Compound & Symmetry & System & Method & Remark & Result \\
\hline
Pd$_{2}$Te$_{3}$ & R-3m & - & PET-OMat-S (machine-learned potential) & - & formation energy -0.33 eV atom⁻¹ \\
ScZrN2 & R-3m & (11-20) surface, 6.4 Å film & WC & - & average DOS within approximately ±0.2 eV of the Fermi level 0.501 states/eV per atom \\
Zn$_{3}$Ca$_{2}$Ge & Pmc2$_{1}$ & - & PET-OMAD-S (machine-learned potential) & - & formation energy -0.42 eV atom⁻¹ \\
(101) Ti$_{2}$Ge surface & I4/mcm & thickness t = 7.8 Å & HISS & doubtful: it includes the strain energy of another functional's geometry & surface energy per unit area 2.08 J m⁻² \\
InNaK$_{2}$Br$_{4}$ & P2/m & neutral oxygen interstitial defect, 32-atom host supercell, chemical potentials taken from the elemental phases & HSE06 & doubtful: it includes the strain energy of another functional's geometry & defect formation enthalpy ΔH$_{f}$ -0.25 eV \\
Rb4SeTe & R-3m & - & r²SCAN & - & volume 47.8 Å3/atom \\
TiGeTe6 & C2/m & sheet, 1 layer & rev-vdW-DF2 & - & EA 4.55 eV \\
In$_{3}$YN$_{4}$ & Pm-3m & neutral nitrogen vacancy (next to 6 In), 32-atom host supercell, chemical potentials taken from the elemental phases & LDA & doubtful: it includes the strain energy of another functional's geometry & defect formation enthalpy ΔH$_{f}$ 1.47 eV \\